DFT results

With TPSS, we obtain for the point defect Pb_Sb in Pt5SnSb [P4/mmm] (1 in 4) a density of states N(E) averaged over approximately EF ± 0.4 eV of 0.357 states/eV per atom.

With DFT-PBEsol, we obtain for the point defect V_Ta^{0} (next to 8 Ta) in Ta3W [P4/mmm] (32-atom cell) a density of states N(E) averaged over approximately EF ± 0.4 eV of 1.019 states/eV per atom.

Calculations on the point defect S_O (site 3 of 3) in LiRuPb2O6 [P21/c] (1 in 24) with DFT-PBEsol yield a density of states N(E) averaged over approximately EF ± 0.4 eV of 0.379 states/eV per atom, a spin polarization near the Fermi level of 6.61 %, a total magnetic moment per cell of 3.546 μB and a largest on-site spin moment of 0.689 μB.

With DFT (LDA), we obtain for YCu6Ge2 [P4/mmm] a density of states N(E) averaged over approximately EF ± 0.4 eV of 0.321 states/eV per atom.

With DFT-PBEsol, we obtain for Mo2Ir5Pt [Amm2] a density of states N(E) averaged over approximately EF ± 0.4 eV of 0.762 states/eV per atom and a ΔE_mix vs. P63/mmc MoIr3 and P63/mmc MoPt3 of 28.60 meV atom⁻¹.

With MS-B86bl, we obtain for NbMoSe4 [C2/m] a density of states N(E) averaged over approximately EF ± 0.4 eV of 0.524 states/eV per atom.

Calculations on Cd substituting for Al (next to 2 Al, 3 Mg and 6 Zr) in MgZrAl [P-62m] (1 in 9) with GAM yield a density of states N(E) averaged over approximately EF ± 0.4 eV of 0.557 states/eV per atom.

Calculations on the point defect S_P in CrP [P-6m2] (12.5% S) with v2-sregTM yield a density of states N(E) averaged over approximately EF ± 0.4 eV of 0.562 states/eV per atom.

With PBEsol+SOC, we obtain for RbUCuS3 [Cmcm] a density of states N(E) averaged over approximately EF ± 0.4 eV of 0.846 states/eV per atom, a largest on-site spin moment of 1.626 μB and a maximum magnitude of the site-projected orbital moment of 2.256 μB.

Calculations on Y4SiPTeSe [P2/m] with DFT (r2SCAN) yield a density of states N(E) averaged over approximately EF ± 0.4 eV of 0.256 states/eV per atom, an arithmetic mean of the Voigt and Reuss shear moduli of 49.18 GPa, an E_VRH of 120.8 GPa, a ΔE_mix vs. P2/m Y4SiPSe2 and P2/m Y4SiPTe2 of 15.27 meV atom⁻¹, a polycrystalline Poisson's ratio ν (Hill average) of 0.228 and a polycrystalline longitudinal sound velocity of 5.252 km s⁻¹.

Calculations on Nb substituting for W in WSnS4 [Cm] (1 in 6) with rVV10 yield a density of states N(E) averaged over approximately EF ± 0.4 eV of 0.410 states/eV per atom.

With DFT-PBEsol, we obtain for the point defect Nb_W^{0} in ordered NbW0.5Mo1.5 [Cmmm] (36-atom cell) a density of states N(E) averaged over approximately EF ± 0.4 eV of 0.548 states/eV per atom.

Calculations on a neutral W vacancy (site 3 of 4) in V5W11 [P4/mmm] (32-atom cell) with DFT-PBEsol yield a density of states N(E) averaged over approximately EF ± 0.4 eV of 0.670 states/eV per atom.

With DFT-PBEsol, we obtain for the point defect Hf_Y in YPdGe2 [P21/m] (1 in 8) a density of states N(E) averaged over approximately EF ± 0.4 eV of 0.341 states/eV per atom.

Calculations on Sr5Pd2Sn [Fmmm] with HISS yield a density of states N(E) averaged over approximately EF ± 0.4 eV of 0.480 states/eV per atom.

Calculations on the point defect V_Pt^{0} (site 3 of 4) in Mg2Pt9Sn [P4/mmm] (24-atom cell) with DFT (LDA) yield a density of states N(E) averaged over approximately EF ± 0.4 eV of 0.718 states/eV per atom.